According to PBEsol, ordered Hf₀.₅Zr₀.₅Se₂ in R3̄m (at 6 GPa) has an electronic density of states near the Fermi level (within about 0.2 eV) of 0.360 states/eV per atom. According to LAK, TiZn₂ in P6₃/mmc has an electronic density of states near the Fermi level (within about 0.4 eV) of 0.441 states/eV per atom, a spin polarisation of the electronic states near the Fermi level of -5.27 % and a largest on-site spin moment of 1.008 μB. According to LDA, As₂S₃ in P1̄ has an electron effective mass of 0.56 m0. At the PBEsol level, Ta2NbMoC4 in C2/m shows an electronic density of states near the Fermi level (within about 0.2 eV) of 0.320 states/eV per atom.